Computed values

With HSE06, we obtain for Y- and Ta-codoped o-HfO2 (Pca2₁), Y at 12.5% and Ta at 12.5% of the cation sublattice (stress-free, one quasi-random Hf24Y4Ta4O64 cell) (remark: not checked against measurements) an a-axis length of 5.262 angstrom, a unit-cell dimension along the b axis of 5.054 angstrom and a lattice parameter c of 5.085 angstrom.